Computed values

* trigonal Cu2Al3 intermetallic (P-3m1), on the lattice of Pt2Al3: DFT-PBEsol density of states within about 0.2 eV of the Fermi level 0.333 states/eV per atom
* cubic Pd7Ir intermetallic (Fm-3m): r2SCAN+rVV10 density of states within about 0.2 eV of the Fermi level 1.584 states/eV per atom
* orthorhombic H2Br3 (Fdd2): rVV10 density of states within about 0.2 eV of the Fermi level 0.551 states/eV per atom
* VSi (P213), on the lattice of WSi: DFT (LDA) density of states within about 0.2 eV of the Fermi level 0.572 states/eV per atom
* tetragonal PdCu4 intermetallic (I4/m), +2.25% uniaxial strain along [001], other dimensions held: r2SCAN+SOC density of states within about 0.2 eV of the Fermi level 0.313 states/eV per atom, energy relative to the unstrained cell 3.788 meV/atom, uniaxial stress, positive in tension 4.305 GPa
* 2H-TaSe2: DFT (LDA) density of states within about 0.2 eV of the Fermi level 0.839 states/eV per atom
* cubic Pd3Zn intermetallic (Pm-3m), +1.5% biaxial strain in the (001) plane, other dimensions held: WC density of states within about 0.2 eV of the Fermi level 1.060 states/eV per atom, mean Fermi velocity 3.475 10⁵ m/s, energy relative to the unstrained cell 7.890 meV/atom, mean in-plane stress, positive in tension 5.228 GPa
* LiMgPdSn-type CoFeVSi, on the lattice of VFeCoGa: TASK (remark: doubtful) density of states within about 0.2 eV of the Fermi level 0.464 states/eV per atom, mean Fermi velocity 2.543 10⁵ m/s, spin polarisation near the Fermi level 7.47 %, largest spin moment on one atom 1.808 μB
* hexagonal Mn3Pt intermetallic (P63/mmc), on the lattice of Mn3Pb: DFT-HSE06 density of states within about 0.2 eV of the Fermi level 0.415 states/eV per atom, spin polarisation near the Fermi level -45.05 %, largest spin moment on one atom 4.569 μB [observed: unstrained Mn3Pt (Cu3Au type, Pm-3m): ordered moment = 3 μB (for Mn, 77 K, atomically ordered)]
* hexagonal PtNi5 intermetallic (P-6m2), +1.5% biaxial strain in the (0001) plane, other dimensions held: DFT-PBEsol density of states within about 0.2 eV of the Fermi level 2.039 states/eV per atom, spin polarisation near the Fermi level -81.75 %, largest spin moment on one atom 0.746 μB, energy relative to the unstrained cell 8.253 meV/atom, mean in-plane stress, positive in tension 7.425 GPa
* monoclinic Mo3Ag intermetallic (P2/m): DFT-r2SCAN density of states within about 0.2 eV of the Fermi level 0.731 states/eV per atom, mean Fermi velocity 4.080 10⁵ m/s
* cubic calcium scandium oxide Ca2Sc6O (Fm-3m): DFT-HSE06 density of states within about 0.2 eV of the Fermi level 1.165 states/eV per atom